Computed values

monoclinic ZrO2 (space group P21/c), La on Zr's site next to a vacancy of O, charge 0, spin 1/2, on the O site with 3 Zr at a mean 2.09 Å, about C1 symmetry, nucleus: Zr with 6 O at 2.07 to 2.17 Å, 3.6 Å from the atom with the most spin / DD-PBE0 on HSE06 geometries (remark: hardly checked against measurements for such a metal; much of the isotropic part may be the PAW potential's error; the isotropic part is numerically unsure by about 3 MHz; the orbital term is left out, and may be large; the isotropic part lacks core polarization) / ⁹¹Zr isotropic hyperfine coupling constant: -82.1 MHz
HfZrO4 (space group Pc, no. 7), carbon–aluminum defect pair (C_O–Al_Hf), polar orthorhombic phase, Hf and Zr in alternate (001) planes, charge 0, spin 1/2, on the O site with 2 Hf and 1 Zr at a mean 2.11 Å, about C1 symmetry, nucleus: Zr with 7 O at 2.09 to 2.26 Å, 3.15 Å from the atom with the most spin / DFT-HSE06 (remark: the isotropic part is numerically unsure by about 3 MHz; the isotropic part lacks core polarization) / ⁹¹Zr isotropic hyperfine coupling constant: -13.0 MHz